Simulation summary

RuAuF7 (P2_1/c) by r²SCAN+rVV10 → maximum local magnetic moment 1.52 μB, min(E_non-FM) − EFM -29 meV per magnetic atom
NiY2SiO6 (Pna2_1) by r²SCAN+U → maximum local magnetic moment 1.68 μB, Js 0.00 T, min(E_non-FM) − EFM -2 meV per magnetic atom
Ni2SiO5 (P2_1/c) by r²SCAN+U → maximum local magnetic moment 1.51 μB, Js 0.29 T, magnitude of the spin polarisation of the Fermi-level density of states 100 %, min(E_non-FM) − EFM 10 meV per magnetic atom
Al2Fe2Si3 (P-1) by r²SCAN (remark: the magnetic order is undecided) → maximum local magnetic moment 0.82 μB, Js 0.00 T, magnitude of the spin polarisation of the Fermi-level density of states 0.00 %, min(E_non-FM) − EFM -2 meV per magnetic atom
VLaS4 (P2_1/c) by r²SCAN+rVV10 → maximum local magnetic moment 1.60 μB, Js 0.00 T, min(E_non-FM) − EFM -9 meV per magnetic atom
K4FeTe3 (P21/m) by r²SCAN+rVV10 → maximum local magnetic moment 3.31 μB, Js 0.00 T, min(E_non-FM) − EFM -6 meV per magnetic atom
MnHoPS (Pnma) by r²SCAN+rVV10 (remark: 4f moments left out) → maximum local magnetic moment 4.04 μB, Js 0.00 T, min(E_non-FM) − EFM -210 meV per magnetic atom
CoMnAs (P-62m) by r²SCAN → maximum local magnetic moment 3.67 μB, Js 1.27 T, magnitude of the spin polarisation of the Fermi-level density of states 5 %, min(E_non-FM) − EFM 9 meV per magnetic atom
Ni2Fe4Y9 (P-1) by r²SCAN → maximum local magnetic moment 2.54 μB, Js 0.00 T, magnitude of the spin polarisation of the Fermi-level density of states 0.00 %, min(E_non-FM) − EFM -12 meV per magnetic atom
AgNi3Fe2O10B2 (P2_1/c) by r²SCAN+U → maximum local magnetic moment 3.94 μB, Js 0.46 T, min(E_non-FM) − EFM -22 meV per magnetic atom
Mn2NbSn (Fm-3m) by r²SCAN → maximum local magnetic moment 3.50 μB, Js 0.96 T, magnitude of the spin polarisation of the Fermi-level density of states 34 %, min(E_non-FM) − EFM 174 meV per magnetic atom
FeHf2As2 (P6_3/mmc) by r²SCAN → maximum local magnetic moment 1.54 μB, Js 0.00 T, magnitude of the spin polarisation of the Fermi-level density of states 0.00 %, min(E_non-FM) − EFM -68 meV per magnetic atom